DFT results

According to scalar-relativistic LDA, the B–Xe pair (neutral atoms, isolated) (lowest electronic state found, relative to the separate atoms) (remark: not checked against measurements) has a pair potential V(r) at r = 2.8 Å of -0.247 eV and a pair potential V(r) at r = 3 Å of -0.225 eV.